{"compound": "H/Si(111) with one H atop every surface Si atom", "system": "one impact of a neutral 25 eV Ar atom, impinging along the normal, aimed 0.1 Å from the highest Si, with the line 0.10 Å from an H atom 1.5 Å over the top and 0.10 Å from an Si atom in the top level, surface at 0 K, depths below the host's highest atom (above it negative)", "method": "r2SCAN molecular dynamics", "remark": "one trajectory, not a mean", "kinetic energy of the projectile (at 1.2 fs) [eV]": 25.00, "kinetic energy of the projectile (at 7.1 fs) [eV]": 24.88, "kinetic energy of the projectile (at 13 fs) [eV]": 23.95, "kinetic energy of the projectile (at 19 fs) [eV]": 19.79, "kinetic energy of the projectile (at 22.3 fs) [eV]": 15.29, "kinetic energy of the projectile (at 26.4 fs) [eV]": 11.39}